First-principles data

At the r2SCAN+rVV10 level, Ga2P4SiZn (I-42m, tetragonal) shows a shear modulus μ of 59 GPa and a Young's modulus E of 145 GPa.

At the DFT-r2SCAN level, B4TiV2 (Immm, orthorhombic) shows a shear modulus μ of 252 GPa and a Young's modulus E of 580 GPa.

At the DFT-r2SCAN level, Cr2FeLi3O6 (C2/m, monoclinic) shows a shear modulus μ of 84 GPa and a Young's modulus E of 208 GPa.

According to DFT-r2SCAN, BiHf2 (C2/m, monoclinic) has a shear modulus μ of 54 GPa and a Young's modulus E of 137 GPa.

According to DFT-r2SCAN, GeNiY2 (Amm2, orthorhombic) has a shear modulus μ of 41 GPa and a Young's modulus E of 106 GPa.

At the r2SCAN+rVV10 level, In2Pt2Sc (P-3m1, trigonal) shows a shear modulus μ of 52 GPa and a Young's modulus E of 139 GPa.

At the r2SCAN+rVV10 level, CdGeS4Tl2 (I-42m, tetragonal) shows a shear modulus μ of 14 GPa and a Young's modulus E of 38 GPa.

At the DFT-r2SCAN level, S2Ta3Te4 (C2/m, monoclinic) shows a shear modulus μ of 17 GPa and a Young's modulus E of 42 GPa.

According to DFT-PBEsol, Ca2Ag2Hg (C2/m) has a shear modulus μ of 16 GPa and a Young's modulus E of 44 GPa.

At the r2SCAN+rVV10 level, TaTe4 (P4/ncc, tetragonal) shows a shear modulus μ of 26 GPa and a Young's modulus E of 65 GPa.

According to r2SCAN+rVV10, AgLaLiTe4 (P4/nmm, tetragonal) has a shear modulus μ of 10 GPa and a Young's modulus E of 27 GPa.

According to DFT-PBEsol, B3Cr2 (Cmcm, orthorhombic) has a shear modulus μ of 211 GPa and a Young's modulus E of 519 GPa.